compound; space group; experiment; theory; formation energy [eV/atom]
BaRh2GeSb; I4mm, No. 107; -; r2SCAN; -0.8
FeO; P-62m; FeO (Fm-3m): formation enthalpy -1.41 eV/atom; r²SCAN+U; -1.3
K2CdSiS4; I-42m, No. 121; -; HSEsol; -1.1
YbB6; Pm-3m, No. 221; -; PBE; -0.4
TlCuP2S6; R3, No. 146; -; r²SCAN+rVV10; -0.3
Sr2ZnO2Cl2; I4/mmm, No. 139; -; r2SCAN; -2.6
Cs2CaSnCl6; Fm-3m, No. 225; -; r²SCAN+rVV10; -2.2
Rb2NaLuCl6; I4/m, No. 87; -; PBE; -2.1
BaRh4As12; Im-3; -; r2SCAN; -0.6
LuSnTaO6; P21/c; -; r2SCAN; -2.9
RbTiF4; Pmma, No. 51; -; r²SCAN+rVV10; -3.5
KNaRe2O8; I-4, No. 82; -; r2SCAN; -2.0
Cs2Co2O5; Cccm, No. 66; -; r2SCAN; -1.3
Na2TiO3; C2/m, No. 12; Na2TiO3 (cubic, Fm-3m): formation enthalpy -2.6821 eV/atom (298 K); r²SCAN+U; -2.7
SrBeGe; P4/nmm, No. 129; -; r2SCAN; -0.4
U2O3Cl4; C2/m; -; r²SCAN+rVV10; -2.7